Computed values

Bi3SbSeTe5 (R3m), at 2 GPa | HSE06+D3 | lattice constant a: 4.256 Å | lattice constant c: 59.49 Å | density: 7.824 g/cm³ | mean distance to the nearest neighbour: 2.999 Å | shortest distance from Sb to its first shell of neighbours: 2.970 Å | longest distance from Sb to its first shell of neighbours: 3.106 Å
CoPtIr2Ge2Si6 (Pm), -2% biaxial strain in the (001) plane | DFT (r2SCAN) | lattice constant a: 6.885 Å | lattice constant b: 3.863 Å | lattice constant c: 7.236 Å | density: 8.747 g/cm³ | mean distance to the nearest neighbour: 2.371 Å | shortest distance from Ge to its first shell of neighbours: 2.391 Å
LaZnGeI (R-3m) | r2SCAN+D3(BJ) | lattice constant a: 4.326 Å | lattice constant c: 42.94 Å | density: 5.780 g/cm³ | mean distance to the nearest neighbour: 2.865 Å
Pb7Se3Te4 (R-3m, No. 166), +0.8% uniaxial deformation along [0001] | DFT (r2SCAN) | lattice constant a: 4.501 Å | lattice constant c: 77.91 Å | density: 8.008 g/cm³ | mean distance to the nearest neighbour: 3.165 Å | shortest distance from Se to its first shell of neighbours: 3.115 Å | longest distance from Se to its first shell of neighbours: 3.118 Å
VZr8 (I4/mmm, No. 139), (001) biaxial strain, ε = +1.5% | DFT (r2SCAN) | lattice constant a: 11.28 Å | lattice constant c: 3.164 Å | density: 6.441 g/cm³ | mean distance to the nearest neighbour: 2.994 Å | shortest distance from Zr to its first shell of neighbours: 2.913 Å | longest distance from Zr to its first shell of neighbours: 3.466 Å
W3CrTa4N4 (I4mm, No. 107), (001) biaxial strain, ε = +1.5% | DFT (r2SCAN) | lattice constant a: 4.394 Å | lattice constant c: 15.32 Å | density: 15.54 g/cm³ | mean distance to the nearest neighbour: 2.167 Å | shortest distance from Cr to its first shell of neighbours: 2.079 Å | longest distance from Cr to its first shell of neighbours: 2.079 Å
Rh12ZrHfSc2 (I4/mmm, No. 139) | DFT (r2SCAN) | lattice constant a: 7.828 Å | lattice constant c: 7.825 Å | density: 11.04 g/cm³ | mean distance to the nearest neighbour: 2.756 Å
Mn5Si3 (P63/mcm), +1% biaxial strain in the (0001) plane | DFT (r2SCAN) | lattice constant a: 6.744 Å | lattice constant c: 4.503 Å | density: 6.720 g/cm³ | mean distance to the nearest neighbour: 2.298 Å | shortest distance from Mn to its first shell of neighbours: 2.252 Å | longest distance from Mn to its first shell of neighbours: 2.853 Å; vs measured: unstrained Mn5Si3 (P63/mcm): density = 6.02 g/cm³ (X-ray); unstrained Mn5Si3 (hexagonal D8_8, P63/mcm): a = 6.898, c = 4.802 Å